Calculations on AsO2 (Pnma) with r²SCAN+rVV10 yield a mean Bader basin volume (As) of 11.5 Å³ and a mean Bader basin volume (O) of 14.4 Å³.
With r²SCAN, we obtain for K4In2Si8O21 (P21/c) a mean Bader basin volume (K) of 20.4 Å³, a mean Bader basin volume (In) of 13.0 Å³, a mean Bader basin volume (Si) of 2.8 Å³ and a mean Bader basin volume (O) of 17.9 Å³.
Calculations on Cs2Zn3PuF12 (C2/m) with r²SCAN+U yield a mean Bader basin volume (Cs) of 37.7 Å³, a mean Bader basin volume (Zn) of 8.6 Å³, a mean Bader basin volume (Pu) of 16.4 Å³ and a mean Bader basin volume (F) of 15.4 Å³.
Calculations on alpha-NaAlO2 with r²SCAN yield a mean Bader basin volume (Na) of 7.3 Å³, a mean Bader basin volume (Al) of 3.2 Å³ and a mean Bader basin volume (O) of 13.5 Å³.
With r²SCAN+rVV10, we obtain for YIn4Cl7 (C2/m) a mean Bader basin volume (Y) of 13.7 Å³, a mean Bader basin volume (In) of 30.3 Å³ and a mean Bader basin volume (Cl) of 31.2 Å³.
Calculations on Ba7In2Se6F8 (C2/m) with r²SCAN yield a mean Bader basin volume (Ba) of 25.3 Å³, a mean Bader basin volume (In) of 20.2 Å³, a mean Bader basin volume (Se) of 36.7 Å³ and a mean Bader basin volume (F) of 15.0 Å³.
Calculations on HfTa5C4 (C2/m) with r²SCAN yield a mean Bader basin volume (Hf) of 10.3 Å³, a mean Bader basin volume (Ta) of 14.9 Å³ and a mean Bader basin volume (C) of 11.6 Å³.
With r²SCAN+rVV10, we obtain for NiCrTe4 (P2/m) a mean Bader basin volume (Ni) of 12.7 Å³, a mean Bader basin volume (Cr) of 11.9 Å³ and a mean Bader basin volume (Te) of 30.7 Å³.
Calculations on LiNiAcF6 (P312) with r²SCAN+U yield a mean Bader basin volume (Li) of 2.9 Å³, a mean Bader basin volume (Ni) of 8.7 Å³, a mean Bader basin volume (Ac) of 22.6 Å³ and a mean Bader basin volume (F) of 15.0 Å³.
Calculations on RbMgTiBr6 (C2/c) with r²SCAN+U+rVV10 yield a mean Bader basin volume (Rb) of 29.3 Å³, a mean Bader basin volume (Mg) of 5.9 Å³, a mean Bader basin volume (Ti) of 10.4 Å³ and a mean Bader basin volume (Br) of 39.3 Å³.
Calculations on Rb3Na2NpO6 (C2/m) with r²SCAN yield a mean Bader basin volume (Rb) of 23.3 Å³, a mean Bader basin volume (Na) of 8.9 Å³, a mean Bader basin volume (Np) of 13.4 Å³ and a mean Bader basin volume (O) of 16.8 Å³.
Calculations on YAg3Pd4O12 (Im-3) with r²SCAN yield a mean Bader basin volume (Ag) of 14.6 Å³, a mean Bader basin volume (Y) of 12.2 Å³, a mean Bader basin volume (Pd) of 11.3 Å³ and a mean Bader basin volume (O) of 10.4 Å³.
With r²SCAN, we obtain for Y2MgAl (Fm-3m) a mean Bader basin volume (Y) of 19.9 Å³, a mean Bader basin volume (Mg) of 18.0 Å³ and a mean Bader basin volume (Al) of 42.2 Å³.
With r²SCAN, we obtain for NbRhIrCu (F-43m) a mean Bader basin volume (Nb) of 11.8 Å³, a mean Bader basin volume (Rh) of 16.1 Å³, a mean Bader basin volume (Ir) of 18.9 Å³ and a mean Bader basin volume (Cu) of 10.9 Å³.
With r²SCAN, we obtain for Bi2WO6 (Cmc21) a mean Bader basin volume (Bi) of 18.4 Å³, a mean Bader basin volume (W) of 8.9 Å³ and a mean Bader basin volume (O) of 12.8 Å³.
With r²SCAN+U+rVV10, we obtain for MnGe2F6 (C2/c) a mean Bader basin volume (Mn) of 11.0 Å³, a mean Bader basin volume (Ge) of 20.6 Å³ and a mean Bader basin volume (F) of 14.5 Å³.
With r²SCAN, we obtain for Au2GeBi (R3m) a mean Bader basin volume (Au) of 24.2 Å³, a mean Bader basin volume (Ge) of 16.1 Å³ and a mean Bader basin volume (Bi) of 26.2 Å³.
With r²SCAN, we obtain for ThCr2Si2-type SrCo2P2 (I4/mmm) a mean Bader basin volume (Sr) of 18.0 Å³, a mean Bader basin volume (Co) of 11.8 Å³ and a mean Bader basin volume (P) of 20.4 Å³.
Calculations on Ca4SiN4 (P21/c) with r²SCAN yield a mean Bader basin volume (Ca) of 13.2 Å³, a mean Bader basin volume (Si) of 3.7 Å³ and a mean Bader basin volume (N) of 19.3 Å³.
With r²SCAN, we obtain for Mg2ZrNb3N6 (C2/m) a mean Bader basin volume (Mg) of 4.5 Å³, a mean Bader basin volume (Zr) of 10.7 Å³, a mean Bader basin volume (Nb) of 10.9 Å³ and a mean Bader basin volume (N) of 12.7 Å³.
With r²SCAN+rVV10, we obtain for C8H7N3O2 (P-1) a mean Bader basin volume (C) of 8.6 Å³, a mean Bader basin volume (H) of 6.1 Å³, a mean Bader basin volume (O) of 15.9 Å³ and a mean Bader basin volume (N) of 13.9 Å³.
With r²SCAN, we obtain for SrNbO2N (Ima2) a mean Bader basin volume (Sr) of 16.0 Å³, a mean Bader basin volume (Nb) of 9.3 Å³, a mean Bader basin volume (O) of 13.2 Å³ and a mean Bader basin volume (N) of 14.2 Å³.
Calculations on LiDyS2 (R-3m) with r²SCAN yield a mean Bader basin volume (Li) of 3.9 Å³, a mean Bader basin volume (Dy) of 15.2 Å³ and a mean Bader basin volume (S) of 31.1 Å³.
With r²SCAN, we obtain for La12Ru2Pt5 (C2/m) a mean Bader basin volume (La) of 27.8 Å³, a mean Bader basin volume (Ru) of 28.4 Å³ and a mean Bader basin volume (Pt) of 39.1 Å³.
With r²SCAN, we obtain for Ba2Cu3AuSb4 (P-4m2) a mean Bader basin volume (Ba) of 26.1 Å³, a mean Bader basin volume (Cu) of 16.8 Å³, a mean Bader basin volume (Au) of 24.9 Å³ and a mean Bader basin volume (Sb) of 29.1 Å³.
Calculations on VCo2Al3 (P4/mmm) with r²SCAN yield a mean Bader basin volume (V) of 14.3 Å³, a mean Bader basin volume (Co) of 18.7 Å³ and a mean Bader basin volume (Al) of 7.8 Å³.
Calculations on LiCo2Cl6 (C2/c) with r²SCAN+U+rVV10 yield a mean Bader basin volume (Li) of 3.6 Å³, a mean Bader basin volume (Co) of 12.1 Å³ and a mean Bader basin volume (Cl) of 29.3 Å³.
Calculations on MnMoSe4 (Cm) with r²SCAN+rVV10 yield a mean Bader basin volume (Mn) of 10.0 Å³, a mean Bader basin volume (Mo) of 13.9 Å³ and a mean Bader basin volume (Se) of 25.5 Å³.
With r²SCAN, we obtain for Sr2PdPtGa4 (Amm2) a mean Bader basin volume (Sr) of 19.7 Å³, a mean Bader basin volume (Pd) of 23.1 Å³, a mean Bader basin volume (Pt) of 26.2 Å³ and a mean Bader basin volume (Ga) of 21.3 Å³.
With r²SCAN, we obtain for CaCu4Al6 (P-6m2) a mean Bader basin volume (Ca) of 13.9 Å³, a mean Bader basin volume (Cu) of 23.5 Å³ and a mean Bader basin volume (Al) of 10.5 Å³.
With r²SCAN, we obtain for Sr6Mg7 (R-3m) a mean Bader basin volume (Sr) of 30.9 Å³ and a mean Bader basin volume (Mg) of 40.1 Å³.
Calculations on BiOTeSe2 (P4/nmm) with r²SCAN yield a mean Bader basin volume (Bi) of 19.8 Å³, a mean Bader basin volume (O) of 12.7 Å³, a mean Bader basin volume (Te) of 25.4 Å³ and a mean Bader basin volume (Se) of 28.7 Å³.